PBE+D3(BJ) predicts that CaCdF₄ (space group P4/nmm) has a hole mass (harmonic mean over directions) of 1.220 m_e.

rev-vdW-DF2 gives a sheet of Mg2IBr3 a hole mass (harmonic mean over directions) of 0.572 m_e.

DFT (PBEsol) predicts that β-germanium nitride (space group P6₃/m) has a hole mass (harmonic mean over directions) of 5.570 m_e.

PBE+D3(BJ) predicts that HfZrS4 (space group C2/m) (-0.5% biaxial strain in the (100) plane) has a hole mass (harmonic mean over directions) of 0.630 m_e, an energy relative to the unstrained cell of 0.629 meV/atom and a mean in-plane stress, positive in tension of -0.844 GPa.

r2SCAN meta-GGA predicts that SnSi₄C₅ (space group P3m1) (under biaxial strain of +0.75% in the (0001) plane) has a hole mass (harmonic mean over directions) of 0.588 m_e.

DFT (PBE) gives tin dioxide (space group C222₁) (remark: doubtful) a hole mass (harmonic mean over directions) of 6.675 m_e.

DFT (PBEsol) gives HfZr₄O₁₀ (space group R3̄m) (at 5 GPa) a hole mass (harmonic mean over directions) of 0.710 m_e.

DFT-LDA gives ScBN₂ (space group P3m1) a hole mass (harmonic mean over directions) of 1.081 m_e.

DFT (PBEsol) gives ZnCd3Se4 (space group P-43m) a hole mass (harmonic mean over directions) of 0.159 m_e, a shear modulus (Hill average) of 17.95 GPa, a Young's modulus (Hill average) of 48.56 GPa, an elastic constant C11 of 69.14 GPa and an elastic constant C12 of 47.93 GPa.

DFT (PBE) predicts that Cd₃AlGaSnO₈ (space group Cm) (remark: doubtful) has a hole mass (harmonic mean over directions) of 2.552 m_e.

DFT (PBE) predicts that Sc₃InN₄ (space group R3̄m) has a hole mass (harmonic mean over directions) of 0.405 m_e.

GLLB-SC gives Mo4S6SeTe (space group Pm) (at 8 GPa) (remark: doubtful: the gap is so narrow that the bands may be inverted) a hole mass (harmonic mean over directions) of 0.657 m_e.

PBE+D3(BJ) gives GaAlO₃ (space group R3̄c) a hole mass (harmonic mean over directions) of 0.772 m_e.

r2SCAN+rVV10 predicts that RbY₂CuS₄ (space group Cmcm) has a hole mass (harmonic mean over directions) of 0.746 m_e.

DFT (PBE) predicts that Al₄P₃As (space group Amm2) has a hole mass (harmonic mean over directions) of 0.315 m_e, a shear modulus (Hill average) of 46.28 GPa and a Young's modulus (Hill average) of 115.9 GPa.

WC predicts that Cs₅RbCl₆ (space group P2/m) has a hole mass (harmonic mean over directions) of 1.272 m_e, a shear modulus (Hill average) of 12.12 GPa and a Young's modulus (Hill average) of 30.41 GPa.

r2SCAN meta-GGA predicts that YSc₄InN₆ (space group Cm) has a hole mass (harmonic mean over directions) of 0.426 m_e.

r2SCAN+rVV10 gives a sheet of Hf₂ZrS₂Se₄ a hole mass (harmonic mean over directions) of 0.223 m_e.

DFT-LDA gives a sheet of Sn₃Ge₅S₄Se₄ (+1% equibiaxial in-plane strain) a hole mass (harmonic mean over directions) of 0.221 m_e.

r2SCAN meta-GGA predicts that lead nickel tungstate (space group Fm3̄m) (+1% uniaxial deformation along [001]) (remark: doubtful) has a hole mass (harmonic mean over directions) of 0.712 m_e.

DFT-LDA gives GeBi₂Sb₂Te₇ (space group P3m1) (remark: doubtful: the gap is so narrow that the bands may be inverted) a hole mass (harmonic mean over directions) of 0.055 m_e.

DFT (PBE) predicts that ZnGeTi₂O₆ (space group R3) has a hole mass (harmonic mean over directions) of 4.508 m_e.

DFT (PBE) predicts that cadmium sulphide (space group P6₃mc) (at 3 GPa) has a hole mass (harmonic mean over directions) of 0.318 m_e. Measurements on CdS (phase not stated) at ambient pressure find a hole mass of 0.8 m_e (weighted average).

PBE+D3(BJ) predicts that Ga₆N₅P (space group P6̄m2) (remark: doubtful: the gap is so narrow that the bands may be inverted) has a hole mass (harmonic mean over directions) of 0.313 m_e.